RuOF₄ + Al(CH₃)₃ → RuO(CH₃)F₃ + Al(CH₃)₂F (gas-phase ligand exchange)
functional: PBE0-D3(BJ)//ωB97X-D3(BJ)
remark: not checked against measurements
ΔH of reaction at 298 K: -232.3 kJ/mol

threefold-coordinated Ga with a dangling bond, bonded to two As and one O, near the interface of Al₂O₃ on the cation-terminated In₀.₅Ga₀.₅As(001) surface, 0.5 Å into the In0.5Ga0.5As from interface 1, the upper cation-terminated (001) face of In0.5Ga0.5As against Al2O3, total charge +1, reaction: Ga-H + H on an anion → bare Ga + H2
functional: r2SCAN + harmonic transition-state theory
remark: one path at one site in one model; only H's modes are counted, with one too many at the saddle; no tunnelling; not checked against measurements
H/D KIE for the forward step at 125 °C: 2.0
H/D KIE for the forward step at 400 °C: 1.4
reverse-rate isotope ratio, H over D, at T = 125 °C: 1.1
reverse-rate isotope ratio, H over D, at T = 400 °C: 1.2